Calculated properties

According to optB86b-vdW, a neutral Ta-on-Hf antisite in HfTaVC2 in R3m (35-atom cell, from the pure elements) (remark: doubtful: it includes the strain energy of another functional's geometry) has a formation enthalpy of 0.02 eV.
According to GGA-PBEsol, a neutral Ni vacancy defect in Ni2SnSb in P-6m2 (32-atom cell, from the pure elements) has a formation enthalpy of 0.97 eV.
According to HSE06, a neutral Ge vacancy defect (site 2 of 3) in MgFe6Ge6 in P6/mmm (39-atom cell, from the pure elements) (remark: doubtful: it includes the strain energy of another functional's geometry) has a formation enthalpy of 1.34 eV.
According to r²SCAN, a neutral O vacancy defect (next to 1 Cr, 1 Mn and 1 W) in MnCr2WO8 in Cmmm (24-atom cell, from the pure elements) (remark: not the ground state) has a formation enthalpy of 3.70 eV.
According to r²SCAN, a neutral Hg vacancy defect (next to 3 S and 1 Se) in ordered HgS0.5Se0.5 in P3m1 (36-atom cell, from the pure elements) has a formation enthalpy of 2.21 eV.
According to mBEEF, a neutral Rh-on-P antisite (next to 3 Rh) in La2RhPtP2 in P3m1 (54-atom cell, from the pure elements) (remark: doubtful: it includes the strain energy of another functional's geometry) has a formation enthalpy of 2.63 eV.
According to r²SCAN, a neutral In vacancy defect in MgZr4InC2 in P-6m2 (32-atom cell, from the pure elements) has a formation enthalpy of 2.71 eV.
According to HSE06+D3(BJ), a neutral Se interstitial in Pt5SSe9 in P3m1 (45-atom cell, from the pure elements) (remark: doubtful: it includes the strain energy of another functional's geometry) has a formation enthalpy of 1.01 eV.